Calculated properties

formula & system & functional & result \\
\hline
nonpolar layered hexagonal GaN with its layers kept flat and 33.3% of its cation sites taken by Sc in unbroken chains along c & variable-cell relaxation to zero stress, Ga32Sc16N48 supercell & r2SCAN+rVV10 & mean Bader charge of Ga 1.67 e; mean Bader charge of Sc 1.90 e; mean Bader charge of N -1.75 e \\
silicon-doped rocksalt GaN, dopant site fraction 18.8%, compensating cation-vacancy site fraction 6.25% & relaxed lattice parameters and positions (zero stress), one Ga36Si9N48 SQS, no configurational averaging & r2SCAN+rVV10 & mean Bader charge of Ga 1.75 e; mean Bader charge of Si 3.12 e; mean Bader charge of N -1.90 e \\
zinc-blende phase of GaN in which calcium substitution for 12.5% of the cations is compensated by vacancies on 4.17% of the nitrogen sublattice & relaxed lattice parameters and positions (zero stress), one Ga42Ca6N46 SQS, no configurational averaging & r2SCAN+rVV10 & mean Bader charge of Ga 1.61 e; mean Bader charge of Ca 1.44 e; mean Bader charge of N -1.66 e \\
wurtzite GaN alloyed with Zn and Hf at 4.17% and 4.17% of the cation sites, respectively & relaxed lattice parameters and positions (zero stress), one Ga44Zn2Hf2N48 SQS, no configurational averaging & r2SCAN+rVV10 & mean Bader charge of Ga 1.66 e; mean Bader charge of Zn 1.11 e; mean Bader charge of Hf 2.34 e; mean Bader charge of N -1.67 e \\
t-ZrO2:Ga (P42/nmc) with 6.25% Ga on the cation sublattice and 1.56% charge-compensating V_O on the O sublattice & polar-phase (001) in-plane lattice, ε∥ = 0%, this phase in its lowest-energy epitaxial orientation, single quasirandom Zr30Ga2O63 supercell & r2SCAN+rVV10 & mean Bader charge of Ga 1.99 e; mean Bader charge of Zr 2.69 e; mean Bader charge of O -1.34 e \\
Er-substituted GaN in the layered hexagonal phase, kept flat, with Er at 16.7% cation-site occupancy & relaxed lattice parameters and positions (zero stress), one Ga40Er8N48 SQS, no configurational averaging & r2SCAN+rVV10 & mean Bader charge of Ga 1.67 e; mean Bader charge of Er 1.93 e; mean Bader charge of N -1.71 e \\
P42/nmc ZrO2 containing 6.25 cation% Ga, 6.25 cation% Sc and compensating vacancies on 3.12% of O sites & relaxed lattice parameters and positions (zero stress), one Zr28Ga2Sc2O62 SQS, no configurational averaging & r2SCAN+rVV10 & mean Bader charge of Ga 1.98 e; mean Bader charge of Zr 2.69 e; mean Bader charge of Sc 2.13 e; mean Bader charge of O -1.35 e \\
gadolinium-doped wurtzite GaN (33.3% of cation sites) & (0001) thin film under 0% biaxial strain, one quasirandom Ga32Gd16N48 supercell & r2SCAN+rVV10 & mean Bader charge of Ga 1.61 e; mean Bader charge of Gd 1.88 e; mean Bader charge of N -1.70 e \\
wurtzite GaN alloyed with Ca and Ti at 4.17% and 4.17% of the cation sites, respectively & relaxed lattice parameters and positions (zero stress), one Ga44Ca2Ti2N48 SQS, no configurational averaging & r2SCAN+rVV10 & mean Bader charge of Ga 1.66 e; mean Bader charge of Ca 1.45 e; mean Bader charge of Ti 2.05 e; mean Bader charge of N -1.67 e \\
scandium-doped wurtzite GaN (16.7% of cation sites) & (0001) thin film under +2% biaxial strain, one quasirandom Ga40Sc8N48 supercell & r2SCAN+rVV10 & mean Bader charge of Ga 1.65 e; mean Bader charge of Sc 1.91 e; mean Bader charge of N -1.69 e \\
polar orthorhombic (Pca21) Hf0.5Zr0.5O2 with Ga on 6.25% of the cation sites and compensating vacancies on 1.56% of the O sites & polar-phase (111) in-plane lattice, ε∥ = +2%, this phase in its lowest-energy epitaxial orientation, single quasirandom Hf15Zr15Ga2O63 supercell & r2SCAN+rVV10 & mean Bader charge of Ga 2.00 e; mean Bader charge of Hf 2.73 e; mean Bader charge of Zr 2.69 e; mean Bader charge of O -1.35 e \\
Sc-substituted GaN in the layered hexagonal phase, kept flat, with Sc at 50% cation-site occupancy & epitaxially strained to the (0001) plane of the wurtzite phase at -2% biaxial strain, single Ga24Sc24N48 SQS & r2SCAN+rVV10 & mean Bader charge of Ga 1.67 e; mean Bader charge of Sc 1.86 e; mean Bader charge of N -1.76 e \\
zinc blende GaN with B on 16.7% of the cation sites & stress-free, one quasi-random Ga40B8N48 cell & r2SCAN+rVV10 & mean Bader charge of Ga 1.65 e; mean Bader charge of B 2.19 e; mean Bader charge of N -1.74 e \\
tetragonal (P42/nmc) Hf0.5Zr0.5O2 with Ga on 3.12% of the cation sites and Ta on 3.12% of the cation sites & stress-free, one quasi-random Hf15Zr15GaTaO64 cell & r2SCAN+rVV10 & mean Bader charge of Ga 1.99 e; mean Bader charge of Hf 2.74 e; mean Bader charge of Zr 2.70 e; mean Bader charge of Ta 3.04 e; mean Bader charge of O -1.35 e \\
Hf0.5Zr0.5O2 in the antipolar Pbca structure, dual-substituted on the cation sublattice with 6.25% Ga and 6.25% Ta & relaxed lattice parameters and positions (zero stress), one Hf14Zr14Ga2Ta2O64 SQS, no configurational averaging & r2SCAN+rVV10 & mean Bader charge of Ga 2.02 e; mean Bader charge of Hf 2.73 e; mean Bader charge of Zr 2.69 e; mean Bader charge of Ta 3.04 e; mean Bader charge of O -1.34 e \\
hexagonal wurtzite GaN having Mg on 12.5% of its cation sites and compensating vacancies on 4.17% of its N sites & relaxed lattice parameters and positions (zero stress), one Ga42Mg6N46 SQS, no configurational averaging & r2SCAN+rVV10 & mean Bader charge of Ga 1.65 e; mean Bader charge of Mg 1.66 e; mean Bader charge of N -1.72 e \\
random zinc-blende GaAs0.917Bi0.083 alloy & - & DFT-r2SCAN & mean Bader charge of Ga 0.73 e; mean Bader charge of As -0.76 e; mean Bader charge of Bi -0.36 e \\
yttrium-doped wurtzite Ga0.75Sc0.25N (4.17% of cation sites) & relaxed lattice parameters and positions (zero stress), one Ga34Sc12Y2N48 SQS, no configurational averaging & r2SCAN+rVV10 & mean Bader charge of Ga 1.64 e; mean Bader charge of Sc 1.89 e; mean Bader charge of Y 1.99 e; mean Bader charge of N -1.72 e \\
tetragonal (P42/nmc) Hf0.5Zr0.5O2 with Ga on 3.12% of the cation sites, Sc on 3.12% of the cation sites and compensating vacancies on 1.56% of the O sites & stress-free, one quasi-random Hf15Zr15GaScO63 cell & r2SCAN+rVV10 & mean Bader charge of Ga 2.00 e; mean Bader charge of Hf 2.73 e; mean Bader charge of Zr 2.69 e; mean Bader charge of Sc 2.13 e; mean Bader charge of O -1.36 e \\
wurtzite GaN alloyed with Mg and Ta at 8.33% and 4.17% of the cation sites, respectively & relaxed lattice parameters and positions (zero stress), one Ga42Mg4Ta2N48 SQS, no configurational averaging & r2SCAN+rVV10 & mean Bader charge of Ga 1.66 e; mean Bader charge of Mg 1.70 e; mean Bader charge of Ta 2.51 e; mean Bader charge of N -1.70 e \\
layered hexagonal (held flat) GaN with Be on 8.33% of the cation sites and O on 8.33% of the anion sites & stress-free, one quasi-random Ga44Be4N44O4 cell & r2SCAN+rVV10 & mean Bader charge of Ga 1.71 e; mean Bader charge of Be 1.75 e; mean Bader charge of N -1.74 e; mean Bader charge of O -1.47 e \\
wurtzite GaN alloyed with Li and Ti at 12.5% and 25% of the cation sites, respectively & relaxed lattice parameters and positions (zero stress), one Ga30Ti12Li6N48 SQS, no configurational averaging & r2SCAN+rVV10 & mean Bader charge of Ga 1.66 e; mean Bader charge of Li 0.88 e; mean Bader charge of Ti 2.04 e; mean Bader charge of N -1.66 e \\
zincblende GaN with 4.17% of the cations replaced by Be and 4.17% of the anions by O & relaxed lattice parameters and positions (zero stress), one Ga46Be2N46O2 SQS, no configurational averaging & r2SCAN+rVV10 & mean Bader charge of Ga 1.66 e; mean Bader charge of Be 1.74 e; mean Bader charge of N -1.68 e; mean Bader charge of O -1.37 e \\
zincblende Al0.83Sc0.17N with 50% Ga cation substitution & relaxed lattice parameters and positions (zero stress), one Ga24Al16Sc8N48 SQS, no configurational averaging & r2SCAN+rVV10 & mean Bader charge of Ga 1.63 e; mean Bader charge of Sc 1.88 e; mean Bader charge of Al 2.49 e; mean Bader charge of N -1.96 e \\